Calculated properties

1. ScCrPd<sub>6</sub> (P4/mmm): r2SCAN Sc-site V<sub>zz</sub> -0.14 ×10²¹ V/m², asymmetry parameter of the electric field gradient at Sc 0.00, magnitude of C<sub>Q</sub>(Sc) 0.728 MHz, highest-frequency Sc NQR line 0.156 MHz, Cr-site V<sub>zz</sub> -0.82 ×10²¹ V/m², asymmetry parameter of the electric field gradient at Cr 0.00
2. BaRhIrCu (R3m): r2SCAN NN Rh–Ir separation 2.52 Å, NN Ir–Cu separation 2.55 Å, NN Ba–Cu separation 3.04 Å
3. LaPdAuGe<sub>2</sub> (I-4m2): r2SCAN (remark: metallic, and in good metals electrons carry most of the heat) electron thermal conductivity k<sub>e</sub> at 300 K (WF law) 35 W/(m K), K/G 2.52, v<sub>l</sub> 4.12 km/s, shear sound velocity 2.10 km/s, v<sub>m</sub> 2.35 km/s, Debye temp. 257 K, minimum lattice thermal conductivity 0.63 W/(m K)
4. SrNiSi (P2<sub>1</sub>3): r2SCAN real relative permittivity (n² − k²) at 633 nm 1.1, imaginary part of the dielectric function at 633 nm 20
5. CaAgScCl6 (P-31c): r²SCAN+rVV10 Sc-site V<sub>zz</sub> 0.11 ×10²¹ V/m², asymmetry parameter of the electric field gradient at Sc 0.00, magnitude of C<sub>Q</sub>(Sc) 0.584 MHz, highest-frequency Sc NQR line 0.125 MHz, Cl-site V<sub>zz</sub> -6.33 ×10²¹ V/m², asymmetry parameter of the electric field gradient at Cl 0.96
6. Mg<sub>3</sub>Nb<sub>2</sub>O<sub>8</sub> (C2/m): r²SCAN shifted to the HSE06 gap refractive index for 589 nm light polarised at an angle of 53° to the a-axis 1.92, index of refraction at 589 nm for light polarized 32° from the c-axis 1.95, n (E ∥ b, λ = 589 nm) 1.96
7. SrPd<sub>2</sub>AsP (I4mm): r2SCAN formation energy per atom -0.86 eV atom⁻¹
8. Sc<sub>5</sub>Ru<sub>4</sub>Cu (P4/mmm): r2SCAN average volume per atom 16.4 Å3/atom
9. MnRh<sub>4</sub>Sn<sub>2</sub> (R-3m): r2SCAN formation energy per atom -0.43 eV atom⁻¹
10. Pd<sub>9</sub>Al<sub>2</sub>Sb (P4/mmm): r2SCAN free-carrier plasma frequency 3.44 eV, RMS Fermi velocity 3.27 ×10⁵ m/s, ρ<sub>0</sub> × λ 16.2 ×10⁻¹⁶ Ω m², smallest intraband plasma frequency 3.25 eV, ω<sub>p</sub>,max 3.54 eV, best-axis ρλ 16.1 ×10⁻¹⁶ Ω m²
11. Cu4Se3Br (Pmn21): r2SCAN Br-site V<sub>zz</sub> -2.37 ×10²¹ V/m², asymmetry parameter of the electric field gradient at Br 0.13, magnitude of C<sub>Q</sub>(Br) 17.7 MHz, highest-frequency Br NQR line 8.86 MHz
12. CaMg<sub>11</sub>Ag (C2/m): r2SCAN number of electrons outside the atoms per formula unit 3.90
13. Na<sub>2</sub>Si<sub>2</sub>O<sub>5</sub> (P2<sub>1</sub>/c): r2SCAN elastic stiffness C11 123 GPa, elastic stiffness C12 18.9 GPa, elastic stiffness C13 29.3 GPa, elastic stiffness C22 99.4 GPa, elastic stiffness C23 22.3 GPa, elastic stiffness C33 85.3 GPa
14. La<sub>2</sub>CuGa<sub>10</sub> (I4/mmm): r2SCAN shear modulus μ 42.0 GPa, Young's modulus 107 GPa, Poisson's coefficient ν 0.27, ρ<sub>calc</sub> 6.88 g cm⁻³, hydrostatic bulk modulus 78.2 GPa, universal anisotropic index 0.96
15. C<sub>8</sub>H<sub>6</sub>N<sub>2</sub>O<sub>2</sub> (P-1): r²SCAN+rVV10 elastic stiffness C24 -3.0 GPa, elastic stiffness C25 -4.4 GPa, elastic stiffness C26 -8.0 GPa, elastic stiffness C34 -4.9 GPa, elastic stiffness C35 -6.2 GPa, elastic stiffness C36 -3.1 GPa
16. CmP<sub>5</sub> (P2<sub>1</sub>/m): r2SCAN energy above the convex hull 0.0 meV per atom, E<sub>coh</sub> per atom 4.06 eV atom⁻¹, ρ<sub>calc</sub> 5.31 g cm⁻³, total magnetic moment 0.00 μB per formula unit, formation energy with SOC -0.598 eV atom⁻¹
17. V<sub>5</sub>WRu<sub>6</sub> (P2/m): r2SCAN DOS(E<sub>F</sub>) (with SOC) 0.72 per eV per atom, E<sub>coh</sub> (SOC) 5.82 eV atom⁻¹
18. K<sub>4</sub>ZnW<sub>3</sub>O<sub>12</sub> (P-1): r2SCAN Zn-site V<sub>zz</sub> -5.80 ×10²¹ V/m², asymmetry parameter of the electric field gradient at Zn 0.10, magnitude of C<sub>Q</sub>(Zn) 17.1 MHz, highest-frequency Zn NQR line 5.12 MHz
19. Sc<sub>7</sub>Ni<sub>2</sub>Te<sub>2</sub> (Imm2): r2SCAN shear modulus μ 39.4 GPa, Young's modulus 101 GPa, Poisson's coefficient ν 0.28, ρ<sub>calc</sub> 4.82 g cm⁻³, hydrostatic bulk modulus 77.1 GPa, universal anisotropic index 0.17
20. Sr<sub>2</sub>NiAgAs<sub>2</sub> (P-6m2): r2SCAN bare intraband plasma frequency ħω_p 3.16 eV, minimum unscreened ħω_p over polarizations 0.42 eV, lowest plasmon frequency 12.93 eV, solar absorptivity of the opaque material 61 %, T<sub>lum</sub> (film thickness 10 nm) 46 %, spectral width of the indefinite-permittivity range 0.49 eV
21. Ti5Ta (Cm): r2SCAN occupation n_3d per Ti atom 2.9, titanium 3d band centre (filled states only, Fermi level at zero) -1.30 eV, occupation n_5d per Ta atom 4.2, tantalum 5d band centre (filled states only, Fermi level at zero) -1.85 eV
22. BaMgO2 (Cmcm): r2SCAN electron DOS mass m<sub>de</sub> 0.65 m₀, 300 K effective density of conduction-band states N<sub>C</sub> 1.3e+19 cm^-3, CB1–CB2 separation 1.36 eV, hole mass 2.0 m₀, m<sub>dh</sub>* 3.8 m₀, effective DOS N<sub>v</sub> (T = 300 K) 1.9e+20 cm^-3
23. Fe<sub>2</sub>Ni<sub>8</sub>Pd (C2/m): r2SCAN ρλ product along the least favorable axis 12.0 ×10⁻¹⁶ Ω m², transport spin polarization P<sub>t</sub> 74 %
24. Ir<sub>5</sub>Pt (Cmmm): r2SCAN mean Bader effective charge Q<sub>B</sub> of Ir 0.03 e, mean Bader effective charge Q<sub>B</sub> of Pt -0.17 e